DFT results

HSE06 ΔSCF on r2SCAN geometries gives Li on the Hf site (Li_Hf) in monoclinic HfO2 (charge -1, atom: Hf with 6 O at 2.04 to 2.20 Å, 3.7 Å from the defect) (remark: such values missed their lab check, which had only other elements; the frozen core may make Hf's shifts 10 to 20% too large) a Hf 4f core-level shift relative to the perfect crystal of -0.06 eV.
r2SCAN ΔSCF on HSE06 geometries predicts that a Hf atom (bonded to 7 O at 1.99 to 2.45 Å; 0.6 Å into the amorphous HfO2 from the interface) in a stack of amorphous HfO2 on amorphous SiO2 (model 2) (remark: atoms' shifts narrowly missed their lab check; one small model of the interface; the frozen core made Hf's shifts 21% too large in test molecules) has a hafnium 4f binding energy minus its average over the interior of the amorphous HfO2 layer of 0.45 eV.